Within transition-state theory on optB88-vdW//r2SCAN+rVV10, MoO2Cl2 adsorbed on amorphous HfO2 with 6.7 × 10¹⁴ F atoms/cm² (1.19 nm² cell) (remark: not checked against measurements; includes a rearrangement of the surface; one patch of a glass that a learned potential made; the slab has a lower form) is found to have an Arrhenius activation energy for molecular desorption (250 °C) of 1.19 eV, a log10 of the first-order rate constant for molecular desorption in s⁻¹ at 150 °C of 3.8, a log10 of the first-order rate constant for molecular desorption in s⁻¹ at 250 °C of 6.5, a log10 of the first-order rate constant for molecular desorption in s⁻¹ at 350 °C of 8.3 and a log10 of the first-order rate constant for molecular desorption in s⁻¹ at 450 °C of 9.6.

The reaction CCTBA → C12H9Co2O6* + H* (by C-H scission; CCTBA = dicobalt hexacarbonyl tert-butylacetylene) at a full inhibitor layer of butanethiol (bound by BuSH → C4H9S* + ½ H2; 5.7 per nm²) on Ru (0001), bare (1.57 nm² cell, gas at 10 Pa) was studied in transition-state theory on optB88-vdW//r2SCAN+rVV10 (remark: not checked against measurements; a surface atom is drawn up, over an unknown barrier; from a constrained structure, not a true saddle; the final products' energy is unknown; with estimated vibrations), where its log10 of the net turnover frequency in s⁻¹ at 150 °C, neglecting competing reactions equals -68.4, its log10 of the net turnover frequency in s⁻¹ at 250 °C, neglecting competing reactions equals -56.5 and its log10 of the net turnover frequency in s⁻¹ at 350 °C, neglecting competing reactions equals -48.3.

The reaction [C8H18O3P]* + Ru(tmm)(CO)3 → [C8H18O3P]Ru(tmm)(CO)2* + CO (Ru(tmm)(CO)3 = tricarbonyl(trimethylenemethane)ruthenium) at a full inhibitor layer of octylphosphonic acid (bound by OctPO3H2 + OH* → PC8H18O3* + H2O; 4.1 per nm²), less one molecule per cell, on amorphous SiO2 with 4.1 OH per nm² (1.45 nm² cell) was studied in r2SCAN+rVV10 (remark: an unconfirmed saddle; one patch of a glass that a learned potential made; the reference layer relaxed to a lower form; the slab has a lower form), where its transition-state Ru–O distance (reacting atoms) equals 2.87 angstrom and its transition-state Ru–C distance (reacting atoms) equals 2.92 angstrom.

Within r2SCAN+rVV10, the reaction Ru(EtCp)2 → C14H17Ru* + H* (by C-H scission, on the surface's metal atoms; Ru(EtCp)2 = bis(ethylcyclopentadienyl)ruthenium) at a full inhibitor layer of octylphosphonic acid (bound by OctPO3H2 → PC8H18O3* + ½ H2; 5.0 per nm²), less one molecule per cell, on clean TiN(100) (1.78 nm² cell) (remark: not checked against measurements; a lower path may exist; from a constrained structure, not a true saddle) is found to have a transition-state energy relative to the separated reactants of 3.09 eV and an ETS(inhibited) − ETS(uninhibited), each at its best site of 2.76 eV.